Y2H2BrCl3 (P3m1, #156); r²SCAN+rVV10 shifted to the HSE06 gap; refractive index for 589 nm light polarised normal to the c axis: 2.07; refractive index along the c axis at 589 nm: 1.95
Ca2FeAl2Si4BO16 (P-1, #2); r²SCAN+U shifted to the HSE06 gap; refractive index at 589 nm for light polarized at 22° to a: 1.72; n(589 nm, E nearly ⊥ ac): 1.74; 589 nm refractive index for polarization 10° off the c-axis: 1.76
Na2MnHfTe4 (P2/m, #10); r²SCAN+rVV10 shifted to the HSE06 gap; 589 nm refractive index for polarization 5° off the c-axis: 3.15; refractive index for 589 nm light polarised parallel to the b-axis: 3.46; index of refraction at 589 nm approximately perpendicular to the bc-plane: 3.60
Rb2Hf6O13 (C2/m, #12); r²SCAN shifted to the HSE06 gap; refractive index for 589 nm light polarised parallel to the b-axis: 1.86; refractive index at 589 nm for light polarized at 3° to a: 1.88; refractive index approximately perpendicular to (001) at a wavelength of 589 nm: 1.93
Ba4AlSbO8 (Cmmm, #65); r²SCAN shifted to the HSE06 gap; na(589 nm): 1.97; refractive index for 589 nm light polarised parallel to the b-axis: 1.98; refractive index along the c axis at 589 nm: 1.96
Ag2SiO3 (P212121); r²SCAN shifted to the HSE06 gap; na(589 nm): 2.09; refractive index for 589 nm light polarised parallel to the b-axis: 2.13; refractive index along the c axis at 589 nm: 2.08
Ca3Th2HfP6 (C2/m, #12); r²SCAN shifted to the HSE06 gap; refractive index at 589 nm normal to the ab plane: 3.33; na(589 nm): 3.86; refractive index for 589 nm light polarised parallel to the b-axis: 3.88
delafossite-type CuNbN2; r²SCAN shifted to the HSE06 gap; refractive index for 589 nm light polarised normal to the c axis: 4.61; refractive index along the c axis at 589 nm: 3.75
AgCdO2 (C2/m, #12); r²SCAN shifted to the HSE06 gap; refractive index for 589 nm light polarised parallel to the b-axis: 1.01; 589 nm refractive index for polarization 34° off the c-axis: 2.54; refractive index at 589 nm for light polarized at 31° to a: 2.87
KFe2Mo2O10H3 (C2/m, #12); r²SCAN+U shifted to the HSE06 gap; refractive index for 589 nm light polarised parallel to the b-axis: 1.98; 589 nm refractive index for polarization 20° off the c-axis: 2.01; refractive index at 589 nm for light polarized at 46° to a: 2.10
Mg3MnSe4 (Pmn21); r²SCAN+rVV10 shifted to the HSE06 gap; na(589 nm): 2.22; refractive index for 589 nm light polarised parallel to the b-axis: 2.22; refractive index along the c axis at 589 nm: 2.25
MgV4O10·4H2O (P-1, #2); r²SCAN+U shifted to the HSE06 gap; refractive index at 589 nm for light polarized at 39° to a: 1.82; refractive index at 589 nm for light polarized at 51° to a: 1.89; 589 nm refractive index for polarization 27° off the c-axis: 1.97